{"compound": "orthorhombic BiAg₂O₃", "space_group": "No. 34", "method": "DFT-r2SCAN", "magnetization M [μ_B/atom]": 0.00}
{"compound": "orthorhombic GaZn₂O₂N", "space_group": "No. 36", "system": "interstitial sulfur atom", "method": "r²SCAN, against HSE06's band edges", "donor ionization energy ΔED from the conduction band edge [eV]": 1.38, "trap depth of the deepest defect level, relative to the nearest band edge [eV]": 1.26}
{"compound": "triclinic IrZr₁₅O₃₂", "space_group": "No. 1", "method": "DFT-r2SCAN", "atomic volume [Å^3/atom]": 11.8}
{"compound": "TaVO5", "space_group": "Pnma", "method": "DFT-HSE06", "magnetization M [μ_B/atom]": 0.00}
{"compound": "cubic Li₁₅Ge₄", "space_group": "No. 220", "system": "(110) facet", "method": "RPBE", "adsorption energy of atomic nitrogen at the GGA-RPBE level [eV]": -0.27}
{"compound": "Pr3UN4", "space_group": "P2/c", "method": "r²SCAN+rVV10", "remark": "4f moments left out", "magnetization M [μ_B/atom]": 0.00}
{"compound": "tetragonal AlAg₆Mg₂", "space_group": "No. 136", "system": "neutral magnesium vacancy defect", "method": "DFT-r2SCAN", "change in net spin moment caused by a single vacancy [μ_B]": 0.00}
{"compound": "trigonal Ge₃SiO₈", "space_group": "No. 154", "system": "(022̄1) facet", "method": "DFT-r2SCAN", "γ_surf [J/m²]": 1.43}
{"compound": "rhombohedral Al₃U₂Si", "space_group": "No. 166", "method": "DFT-r2SCAN", "largest atom-resolved magnetic moment [μ_B]": 2.33, "spontaneous magnetization [T]": 0.00, "magnitude of the spin polarisation of the Fermi-level density of states [%]": 0.00, "energy of the lowest non-ferromagnetic order relative to the ferromagnetic state [meV per magnetic atom]": -106}
{"compound": "orthorhombic MoY₂O₅", "space_group": "No. 62", "method": "r²SCAN+U", "ρ_calc [g/cm³]": 6.46, "energy relative to competing phases [meV atom⁻¹]": 33}
{"compound": "orthorhombic lithium copper vanadate", "space_group": "No. 74", "method": "DFT-r2SCAN", "formation energy per atom [eV atom⁻¹]": -2.03}
{"compound": "trigonal Al₄Ga₂O₉", "space_group": "No. 165", "method": "DFT-r2SCAN", "bulk modulus [GPa]": 249}